Calculated properties

| crystal | symmetry | case | functional | remark | phonon contribution to the basal-plane electrical resistivity at 300 K [micro-ohm cm] | ρ$_{ph}$(300 K) along c [micro-ohm cm] | electron-phonon coupling constant λ | electronic MFP λ$_{e}$ (T = 300 K) [nm] | experiment |
|---|---|---|---|---|---|---|---|---|---|
| Ba$_{2}$CuN$_{2}$ | I4/mmm | - | r2SCAN meta-GGA | - | 27.70 | 4470 | 0.272 | 5.162 | - |
| SrAuGa$_{3}$ | I4mm | at the lattice parameters of SrNiGa$_{3}$ | DFT (PBEsol) | - | 13.14 | 16.86 | 0.434 | 9.636 | - |
| Sr$_{2}$CaAu | P4mm | - | r2SCAN meta-GGA | - | 18.86 | 15.14 | 0.189 | 13.87 | - |
| TiTa2AlC2 | P63/mmc | on the lattice of TiMo2AlC2 | DFT (PBEsol) | - | 12.72 | 47.10 | 0.251 | 11.37 | - |
| Ca2Cu3Sb | R-3m | on the lattice of Ca2Pd3Sb | DFT (PBEsol) | - | 54.24 | 25.96 | 0.602 | 4.079 | - |
| MgZrRh | P4/nmm | - | r2SCAN meta-GGA | - | 20.80 | 38.24 | 0.312 | 8.498 | - |
| body-centered cubic barium | - | -1.5% biaxial strain parallel to (001) | DFT (PBEsol) | - | 31.27 | 30.79 | 0.282 | 8.836 | unstrained Ba (Im-3m): resistivity = 34 μΩ cm (298 K); unstrained Ba (bcc, Im-3m): resistivity = 34 μΩ cm (300 K) |
| AlAu | P-6m2 | 3 + 3 superlattice | r2SCAN meta-GGA | - | 9.863 | 11.96 | 0.518 | 10.74 | AlAu (phase not stated): resistivity = 12.4 μΩ cm |
| Nb$_{2}$PtNi | P4/mmm | - | r2SCAN meta-GGA | - | 12.60 | 10.04 | 0.396 | 7.401 | - |
| Pd3Au | I4/mmm | - | DFT (PBEsol) | - | 9.035 | 12.66 | 0.238 | 12.49 | - |
| MgB | R-3m | - | r2SCAN meta-GGA | - | 5.048 | 8.357 | 0.416 | 28.67 | - |
| WNi$_{3}$ | P6$_{3}$/mmc | - | r2SCAN meta-GGA | - | 31.68 | 83.22 | 0.430 | 4.512 | - |
| Cu3Sb | I4/mmm | on the lattice of Ni3Sb | r2SCAN meta-GGA | - | 6.968 | 7.357 | 0.386 | 12.00 | - |
| Sc3Pd2Ni | P4/mmm | - | r2SCAN meta-GGA | - | 10.89 | 11.59 | 0.341 | 8.107 | - |
| ordered Hf$_{0.5}$Zr$_{1.5}$P | I4mm | at the lattice parameters of HfTi$_{3}$P$_{2}$ | DFT (PBEsol) | - | 17.18 | 25.73 | 0.447 | 6.800 | - |
| NiNbP$_{2}$ | P6$_{3}$/mmc | at the lattice parameters of NiMoP$_{2}$ | r2SCAN meta-GGA | - | 19.90 | 8.738 | 0.301 | 10.32 | - |
| LaScIn$_{4}$ | P6/mmm | - | r2SCAN meta-GGA | - | 55.78 | 84.46 | 0.544 | 4.866 | - |
| TaMoInC | P$\bar{3}$m1 | - | r2SCAN meta-GGA | - | 30.94 | 259.7 | 0.815 | 3.547 | - |
| TaZr$_{2}$C$_{3}$ | P4/nmm | - | r2SCAN meta-GGA | - | 45.74 | 41.99 | 0.904 | 5.289 | - |
| Ti$_{5}$VAl$_{2}$C$_{4}$ | P$\bar{3}$m1 | - | r2SCAN meta-GGA | - | 16.76 | 51.84 | 0.198 | 10.66 | - |
| TaHfInC | P$\bar{3}$m1 | at the lattice parameters of TaNbInC | DFT (PBEsol) | - | 25.37 | 66.02 | 0.234 | 10.79 | - |
| BaScSn | P4/nmm | - | r2SCAN meta-GGA | - | 83.90 | 68.44 | 0.349 | 3.334 | - |
| SrAl$_{2}$ | P4/nmm | - | DFT (PBEsol) | - | 35.09 | 183.6 | 0.383 | 9.369 | - |
| Ti$_{3}$MoGe$_{2}$ | P4/mmm | - | r2SCAN meta-GGA | - | 78.98 | 42.56 | 0.627 | 2.847 | - |
| Sc$_{2}$GeTe | R3m | - | r2SCAN meta-GGA | doubtful | 43.55 | 38.12 | 0.112 | 18.34 | - |
| Y$_{2}$Ir$_{3}$Ga | R$\bar{3}$m | - | r2SCAN meta-GGA | - | 52.29 | 22.33 | 0.472 | 4.734 | - |
| BaRh2Zn | R-3m | - | r2SCAN meta-GGA | - | 37.05 | 132.3 | 0.278 | 11.97 | - |
| SrAuSn$_{3}$ | I4mm | - | r2SCAN meta-GGA | - | 23.94 | 125.8 | 0.595 | 7.428 | - |
| yttrium platinum borocarbide | I4/mmm | - | r2SCAN meta-GGA | - | 49.14 | 47.25 | 1.426 | 3.305 | - |
| Ta3B2 | P4/mbm | - | DFT (PBEsol) | - | 10.59 | 6.257 | 0.196 | 17.97 | - |
| Lu2AsTe | R3m | - | r2SCAN meta-GGA | - | 33.88 | 202.4 | 0.376 | 4.983 | - |
| Sc$_{3}$Zn$_{4}$Si$_{2}$ | P$\bar{6}$2m | - | r2SCAN meta-GGA | - | 36.24 | 36.56 | 0.246 | 8.190 | - |